Calculated properties

Within hybrid DFT (HSE06), Sn on Hf's site next to interstitial Cu in monoclinic HfO2 (P21/c) (charge 0, spin 1/2, about C1 symmetry, nucleus: Hf with 7 O at 2.02 to 2.26 Å, 3.91 Å from the atom with the most spin) (remark: this charge is never the stable one) is found to have a spin density integrated over the atom's Voronoi cell of 0.011 electrons and a d-orbital spin population in the atom's PAW sphere of 0.012 electrons.